With optPBE-vdW, we obtain for the (110) surface of BaCuSn in C2/m (16.6 Å film) a surface energy γ of 0.78 J m⁻². Calculations on a (010)-oriented surface of Ta3Mo intermetallic in Immm (9.2 Å thick) with PBEsol yield a D(E) averaged from about 0.2 eV below to about 0.2 eV above E_F of 1.065 states/eV per atom. With PBEsol, we obtain for the point defect v_Zn^{0} in Ca2Cu3Zn intermetallic in Fmmm (supercell size: 36 atoms) a D(E) averaged from about 0.4 eV below to about 0.4 eV above E_F of 0.459 states/eV per atom. Calculations on the zirconium niobium titanium germanide ZrNbTiGe2 in Cmmm with WC (remark: doubtful: it includes the strain energy of another functional's geometry) yield an energy of mixing ΔE_mix (reference states: Zr2TiGe2 and Nb2TiGe2, both in space group P4/mbm) of 3.050 meV atom⁻¹. With r²SCAN, we obtain for the cadmium tin telluride CdSn2Te3 in I4/mmm a D(E) averaged from about 0.2 eV below to about 0.2 eV above E_F of 0.158 states/eV per atom. With PBEsol, we obtain for the point defect Mo_Cd in cadmium cyanamide in R-3m (substituted fraction x = 1/8) a net μ_spin per cell of 2.031 μB and a highest spin moment of any atom of 1.485 μB. With r²SCAN, we obtain for the point defect v_Cu^{0} (site 2 of 5) in LaCu10In intermetallic in Pmmm (24 atoms per supercell, pure elements as reference) a ΔE_f of 1.30 eV. Calculations on the point defect As_Ga^{0} (site 1 of 5) in ordered Ga0.625Al0.375As in P1 (supercell size: 32 atoms) with r²SCAN yield an average nearest-neighbor outward relaxation at the defect site of 0.126 Å and a displacement d_max of the most displaced host atom of 0.149 Å. With r²SCAN, we obtain for Ge substituting for In (next to 3 Ag, 12 Cu and 1 In) in AgCu8In3 in P3m1 (1 in 9) a D(E) averaged from about 0.4 eV below to about 0.4 eV above E_F of 0.295 states/eV per atom. Calculations on Ir2In5 in C2/c with HSE06 yield a D(E) averaged from about 0.4 eV below to about 0.4 eV above E_F of 0.217 states/eV per atom. With r²SCAN+SOC, we obtain for Hf substituting for Au in TiAu4 in I4/m (25% Hf) a D(E) averaged from about 0.4 eV below to about 0.4 eV above E_F of 0.687 states/eV per atom. With vdW-DF-cx, we obtain for a (001)-oriented surface of magnesium tungsten nitride Mg3WN3 in Cmcm (8.9 Å thick) a calculated band gap of 0.00 eV.